Calculated properties

formula & symmetry & system & theory & remark & result \\
\hline
HfTa2C3 & I4/mmm & (001) surface, 6.7 Å film & MACE-MPA-0 (machine-learned potential) & - & surface energy γ 2.14 J m⁻² \\
SnSi$_3$C$_2$Ge$_2$ & R3m, no. 160 & - & PBEsol & - & DOS near E$_F$ (about ±0.4 eV) 0.142 states/eV per atom \\
Mg$_6$SiGe$_2$ & Immm, no. 71 & - & PBEsol & doubtful: the cell isn't fully relaxed & computed maximum gap around the Fermi energy 0.241 eV \\
ordered ZnS$_{0.5}$Te$_{0.5}$ & P$\bar{4}$m2, no. 115 & neutral point defect V$_{\mathrm{S}}$, supercell size: 32 atoms & PBE & - & average outward displacement of the defect's nearest neighbors 0.114 Å; max. displacement of host atoms 0.746 Å \\
ordered In$_{0.75}$Ga$_{0.25}$N & Cm, no. 8 & point defect Cd$_{\mathrm{Ga}}$, +1.2% biaxial strain in the (001) plane ({10-11} of the parent hexagonal lattice), 1 in 4 substituted & PET-MAD-S 1.6+D3(BJ) (machine-learned potential) & - & ΔE$_{sub}$ 2.56 eV \\
ThOSe & P4/nmm & (100) surface, 8.0 Å film & r2SCAN & - & EA 2.68 eV \\
HfZrO4 & I41/a & (110) surface, 7.1 Å film & PBEsol & - & mean nearest-neighbour (NN) spacing 2.008 Å; geometric slab thickness excluding atomic radii 5.663 Å; minimum interatomic distance 1.990 Å \\
wurtzite aluminium phosphide & - & (11$\bar{2}$0) slab, film thickness 11.7 Å & PBE & - & EA 3.88 eV \\